Simulation summary

formula	space group	case	method	remark	result
bare Cu(111)	-	HfCl4 adsorbed, 0.88 nm² cell	transition-state theory on optB88-vdW//r2SCAN+rVV10	not checked against measurements	Arrhenius activation energy of molecular desorption (250 °C) 0.67 eV; log10 of the rate constant of molecular desorption in s⁻¹ (150 °C) 8.5; log10 of the rate constant of molecular desorption in s⁻¹ (250 °C) 10.1; log10 of the rate constant of molecular desorption in s⁻¹ (350 °C) 11.1; log10 of the rate constant of molecular desorption in s⁻¹ (450 °C) 11.8
perovskite SrTiO₃/SrSnO₃ (111) superlattice	-	1/1 cation-plane sequence, zero-stress P21/c monodomain, pseudocubic convention a ≤ b ≤ c, fixed-strain response at 0 K	DFT-LDA	the same calculation in r2SCAN+rVV10 missed its lab check; omits the quantum motion that keeps real SrTiO3 non-polar	permittivity between fields of ±1 MV/cm (normal to the layers) 26.6; polarization induced by 1 MV/cm (normal to the layers) 2.27 μC/cm²; energy density stored at 1 MV/cm (normal to the layers) 1.13 J/cm³
reaction SnH₃F⁺(g, rearranged) → SnH₂F(g) + H⁺(g)	-	-	ωB97M-V//ωB97X-D3(BJ)	not checked against measurements	dissociation energy at 0 K 7.54 eV
Ni1 Si1	Pnma	antisite mixing between the sublattices, chemical long-range order 0.75 on a scale from 0 for random to 1 for ordered	r2SCAN on PBEsol geometries	the lattice partly rebuilt itself on relaxing; a cell changed shape, which a film might not allow; not fully relaxed	rough share of the projected density of states at the Fermi level (on Ni) 82 %; rough share of the projected density of states at the Fermi level (on Si) 17 %
polar orthorhombic (Pca21) Hf0.5Zr0.5O2 with La on 6.25% of the cation sites and P on 6.25% of the cation sites	-	stress-free, one quasi-random Hf14Zr14La2P2O64 cell, single domain, axis 1 the long one and 3 along the polarization as counted from fluorite	DFT-LDA	not checked against measurements; the polar phase is strongly distorted; a more distorted form of the stress-free polar phase is lower; functionals disagree widely	piezoelectric constant d33,f of a clamped film (along c) -5.91 pm/V
N on O's site in amorphous In-Ga-Zn oxide (In:Ga:Zn = 2:3:1)	-	at an O site originally bonded to Ga at 1.83 Å, Ga at 1.87 Å, In at 2.16 Å	HISS	a learned potential made the glass; not checked against measurements, and a related check on crystals missed; a single hole may be bound too weakly; one site in one model	transition level below conduction band (+1/0) 1.62 eV; transition level below conduction band (0/-1) 1.52 eV; transition level above valence band (+1/0) 1.82 eV; transition level above valence band (0/-1) 1.92 eV
HF₂⁻ attack on a Ge(SiH₃)(OH)₂-SiH₃ cluster representing SiGe with Ge–Si bond rupture in aqueous medium	-	no further explicit waters, etchant at 1 mol/L, associative path	LC-ωPBE-D3(BJ)/SMD//B3LYP-D4	this method missed its lab check; with so few waters the separated reactants lie too high, so the etchant seems too reactive	Gibbs energy of the reactant complex relative to the separated reactants (25 °C) 8.5 kJ/mol; Gibbs energy of the first transition state relative to the separated reactants (Ge-F forms, 25 °C) 54.0 kJ/mol; Gibbs energy of the first intermediate relative to the separated reactants (adduct, 25 °C) 29.8 kJ/mol; Gibbs energy of the second transition state relative to the separated reactants (Ge-Si breaks, 25 °C) 136.6 kJ/mol; Gibbs energy of the second intermediate relative to the separated reactants (with the bond broken and a new group on the center, 25 °C) 127.8 kJ/mol; Gibbs energy of the third transition state relative to the separated reactants (2 H transfers, 25 °C) 124.4 kJ/mol
methylated amorphous SiO2 (a model of SiOCH), with 2.8 Si-CH3 and 1.4 OH per nm²	-	reaction O-H* + SiH4 → O-SiH3* + H2, 1.45 nm² cell, gas at 10 Pa	transition-state theory on optB88-vdW//r2SCAN+rVV10	not checked against measurements; one patch of a glass that a learned potential made; the slab may have a lower form	log10 of the rate constant of desorption of the gaseous product in s⁻¹ (250 °C) 12.1
bare Si(001) slab with the (2×1) reconstruction	-	band of the Si-H stretch of SiH bonded to C and two Cl (one mode per cell) at the reacting site after the step SiH2Cl2(g) → SiHCl2* + H* (at the two atoms of one dimer (bare Si and bare C)), 2.4 nm² per periodic cell	DFT (PBEsol)	the product may have lower forms	harmonic wavenumber 2146 cm-1
gas-phase reaction B(NMe2)(OiPr)2 → B(OiPr)2 + NMe2	-	-	a collision-limit estimate on PBE0-D3(BJ)	not checked against measurements	log10 of an upper bound on the high-pressure rate constant in s⁻¹ (200 °C) -29.3; log10 of an upper bound on the high-pressure rate constant in s⁻¹ (300 °C) -20.6; log10 of an upper bound on the high-pressure rate constant in s⁻¹ (400 °C) -14.5
SiMe3(OEt) adsorbed on amorphous HfO2 with 6.7 OH per nm²	-	coverage 0.84 per nm², intact	r2SCAN+rVV10	not checked against measurements; one small patch, and a learned potential made the glass	adsorption energy (negative if bound) -1.31 eV
gas-phase ligand exchange MoH2Cp2 + Al(CH3)2Cl → MoHCp2Cl + AlH(CH3)2	-	-	PBE0-D3(BJ)//ωB97X-D3(BJ)	not checked against measurements	reaction enthalpy at 298 K 112.5 kJ/mol
Nb	Im3̄m	sulfur on a niobium site at a coherent twin boundary (CTB) on (112), after a lateral shift from the ideal structure	r2SCAN meta-GGA	-	Bader charge of S (on the site nearest the fault plane) -1.33 e; distance from S to its nearest atom (on the site nearest the fault plane) 2.513 Å; Bader charge of S (far from the fault) -1.31 e; distance from S to its nearest atom (far from the fault) 2.507 Å; relaxation volume (far from the fault) -4.1 Å³
isolated neutral P–Ge atom pair	-	lowest-energy state found, μ > 0 for Ge(δ+) polarity	scalar-relativistic r2SCAN	-	dipole moment (1.8 Å apart) 1.15 D; dipole moment (2 Å apart) 1.44 D
gaseous CH3CH(CH3)CHC(CH3)CH3	-	10 Pa in 100 Pa of N2	unimolecular rate theory on PBE0-D3(BJ)	the same calculation in ωB97M-V missed its lab check on main-group rates; faster routes may be missing	log10 of an upper bound on the total one-step unimolecular decomposition rate in s⁻¹ (100 °C) -20.7; log10 of an upper bound on the total one-step unimolecular decomposition rate in s⁻¹ (200 °C) -12.3; log10 of an upper bound on the total one-step unimolecular decomposition rate in s⁻¹ (300 °C) -6.7; log10 of an upper bound on the total one-step unimolecular decomposition rate in s⁻¹ (400 °C) -2.8; temperature at which an upper bound on the total one-step unimolecular decomposition rate reaches 0.01 s⁻¹ 425 °C
4H-polytype SiC(0001) covered by H	-	reaction SiH2Cl2(g) + H* → SiH2Cl* + HCl(g) (exchange with a surface group; the two bonds swap partners) at a surface Si atom, in-plane supercell area 0.98 nm²	transition-state theory on r2SCAN+rVV10	not checked against measurements	log10 of the rate of crossing the barrier in s⁻¹ (from the gas at 1 Torr, per free site, 1100 °C) -8.2; log10 of the rate of crossing the barrier in s⁻¹ (from the gas at 1 Torr, per free site, 1350 °C) -6.5; log10 of the rate of crossing the barrier in s⁻¹ (from the gas at 1 Torr, per free site, 1600 °C) -5.2